Computed values

compound; space group; case; functional; remark; highest zone-center phonon [cm-1]
CaLaRu4Ge4; P4/mmm, tetragonal; -; PBEsol; without LO-TO splitting; 289
Li2CdSiS2Se2; C2, monoclinic; -; PBEsol; without LO-TO splitting; 510
Hf3ZrBi2As2; P3m1, trigonal; -; PBEsol; without LO-TO splitting; 261
AuBe5-type LuCu5; -; at the lattice parameters of UCu5; PET-MAD-S 1.6 (machine-learned potential); without LO-TO splitting; 300
CuCoRhF6; P312; -; PET-OMat-S (machine-learned potential); without LO-TO splitting; 439
C3H7NO2Te; P212121; -; MACE-MPA-0+D3(BJ) (machine-learned potential); "doubtful: it relaxed to a cell whose proportions differ from the given one's by over 8%; without LO-TO splitting"; 3172
Hg2NCl; P63/mmc, hexagonal; -; PET-MAD-S 1.6 (machine-learned potential); without LO-TO splitting; 706
Cu5AgP; P4/mmm, tetragonal; -; PET-OMat-S (machine-learned potential); without LO-TO splitting; 314
Mg2Ta2O7; Fd-3m; -; HSE06; without LO-TO splitting; 975
TaWNb2Si4As4; I4mm, tetragonal; -; PBEsol; without LO-TO splitting; 489
RuPd2Au6; Immm, orthorhombic; -; PET-OMat-S (machine-learned potential); without LO-TO splitting; 150
Sr2Ti2SnO8; C2/m; -; SevenNet-0 (machine-learned potential); without LO-TO splitting; 639
Hf3Ir; Pm-3n, cubic; -; PBEsol; without LO-TO splitting; 215
HgZnSSe; R3m, rhombohedral; -1.5% equibiaxial strain in (0001); PET-MAD-S 1.6+D3(BJ) (machine-learned potential); without LO-TO splitting; 280
Ag2HgSiS2Te2; C2, monoclinic; -; PET-MAD-S 1.6 (machine-learned potential); without LO-TO splitting; 490
C50H60N4S2; P-1, triclinic; under 2 GPa pressure; HSE06+D3(BJ); "doubtful: the cell isn't fully relaxed; without LO-TO splitting"; 3250
Al3CoNi; P3m1, trigonal; -; PET-OMat-S (machine-learned potential); without LO-TO splitting; 373
YScCu2O4; P-3m1, trigonal; -; PBEsol; without LO-TO splitting; 734
Zn2CrAl3O8; R-3m; -; rigid-ion Morse (force field); without LO-TO splitting; 931
Ba2GaNbO6; P4/mmm, tetragonal; uniaxial strain ∥ [100]: -2.4%; MACE-MPA-0 (machine-learned potential); without LO-TO splitting; 642
TiFe5Co3; Imm2; -; EAM (force field); without LO-TO splitting; 322
Ru3Ge; Pm-3m, cubic; -; rVV10; "doubtful; without LO-TO splitting"; 198
Ag6ZnGa; P4/mmm, tetragonal; -; PET-MAD-S 1.6 (machine-learned potential); without LO-TO splitting; 160
HfAl8; I4/mmm, tetragonal; -; PET-OMat-S (machine-learned potential); without LO-TO splitting; 288
Hf3Pb; Cmcm, orthorhombic; -; SevenNet-0 (machine-learned potential); "doubtful; without LO-TO splitting"; 112
BaCaTiSe4; P21/m, monoclinic; -; SevenNet-0 (machine-learned potential); without LO-TO splitting; 354
Cd4S2SeTe; P3m1, trigonal; -3% [0001] uniaxial strain, lateral dimensions fixed; Stillinger-Weber (force field); without LO-TO splitting; 370
Rb6GaBAs4; C2, monoclinic; -; PET-MAD-S 1.6+D3(BJ) (machine-learned potential); without LO-TO splitting; 976
IrSb; F-43m, cubic; -; PET-MAD-S 1.6 (machine-learned potential); without LO-TO splitting; 214
Y2Bi4O9; C2/m, monoclinic; -; MACE-MPA-0 (machine-learned potential); without LO-TO splitting; 566
CoMn2Ni6; C2/m, monoclinic; -; SevenNet-0 (machine-learned potential); without LO-TO splitting; 237
Bi3TiAl2O9; P-3m1; -; MACE-MPA-0 (machine-learned potential); without LO-TO splitting; 736